Calculated properties

Ba1 In1 P1 [Pnma, No. 62]
functional: SevenNet-0 (machine-learned potential)
volume: 32 Å^3/atom

(11-20) Co1 Ni2 Si4 Ti2 surface [P3m1, No. 156], slab thickness = 7.7 Å
functional: r²SCAN+rVV10
γ_surf: 2.4 J/m²

FePt4 [I4/m]
functional: DFT-PBEsol
formation energy from the elements: -0.1 eV atom⁻¹

Pb5 S3 Se2 [I4/mmm, No. 139]
functional: DFT-PBEsol
formation energy from the elements: -0.5 eV atom⁻¹

Ag1 Au1 K2 S1 Se1 [Cm, No. 8]
functional: DFT-PBEsol
volume: 26 Å^3/atom

Sc2HfZn6 [P6/mmm], (10-10) surface, 6.4 Å film
functional: optB88-vdW
DOS within ~0.2 eV of E_F: 1.123 states/eV per atom

La4 Ru1 Zn2 [C2/m, No. 12], substitutional Pd impurity at the Ru site (PdRu), site fraction 1/4
functional: BEEF-vdW
DOS within ~0.4 eV of E_F: 0.979 states/eV per atom

2H delafossite CuAlO2, substitutional Au impurity at the Al site (AuAl), site fraction 1/8
functional: HLE17
remark: doubtful
net magnetic moment of the simulation cell (spin only): 2.002 Bohr magnetons
maximum atom-resolved spin moment: 0.716 Bohr magnetons

Hf1 Se3 Te1 Zr1 [C2/m, No. 12], 2D sheet, 1-layer slab
functional: DFT (LDA)
remark: doubtful: the gap is so narrow that the bands may be crossed or inverted
theoretical min. direct gap: 0.032 eV

Cr3Ir [Pm-3n], Mo substituting for Ir, 1 in 8
functional: rev-vdW-DF2
DOS within ~0.4 eV of E_F: 1.342 states/eV per atom

Ir5 V1 [Cmmm, No. 65]
functional: vdW-DF-C09
remark: doubtful: it includes the strain energy of another functional's geometry
formation energy from the elements: -0.3 eV atom⁻¹

(010) O2 Pd1 Rb2 surface [Immm, No. 71], slab thickness = 12.3 Å
functional: DFT-r2SCAN
γ_surf: 0.8 J/m²